First-principles data

## IrCeLiH6 [F-43m]
r²SCAN results
mean atomic volume: 10.3 Å³/atom

## PtAc2NaO6 [P21/c]
HSE06 results
calculated smallest valence-to-conduction band separation at the same k-point: 0.99 eV

## Pt4YLa2Ge3 [P-4m2]
r²SCAN results
real part of the relative permittivity at 633 nm: 3.0
ε″(633 nm): 13

## Pd2CaSr7O12 [R32]
r²SCAN results
shear modulus G: 60.2 GPa
modulus of elasticity in tension: 152 GPa
Poisson's ratio: 0.26
crystallographic density D_x: 5.51 g/cm³
bulk modulus under hydrostatic loading: 107 GPa
A^U: 0.16

## GaSrSi [Pmmm]
r²SCAN results
N_4d(E_F) of Sr in states/(eV·Sr atom): 0.49
N_4s(E_F) of Ga in states/(eV·Ga atom): 0.025
N_4p(E_F) of Ga in states/(eV·Ga atom): 0.21
N_3p(E_F) of Si in states/(eV·Si atom): 0.18

## Sr3Zn6Sn5 [Pmmn]
r²SCAN results
mean atomic volume: 24.4 Å³/atom

## Pu3LiK4O8 [C2/m]
r²SCAN+U results
magnetization M: 0.31 μB per atom

## CuMnO2 [C2/m]
r²SCAN+U shifted to the HSE06 gap results
static index of refraction (electronic only): 2.52
ε_inf: 6.37
589 nm refractive index: 2.89
Δn(λ → ∞): 0.493
birefringence at 589 nm: 0.755
E_onset (direct absorption, α = 1/μm): 2.35 eV

## MoGaAl4 [P6322]
r²SCAN results
E_form: -0.22 eV/atom

## Mn2Cr [P63/mmc]
r²SCAN results
Mn–Mn nearest-neighbor distance: 2.43 Å
NN Cr–Mn separation: 2.87 Å

## NiIrIn2 [P4/mmm], 193Ir Mössbauer spectrum
r²SCAN results
isomeric shift of iridium referred to Ir metal: -1.36 mm/s

## Lu2BaTe4 [Pnma]
HSE06 results
calculated band gap E_g: 1.33 eV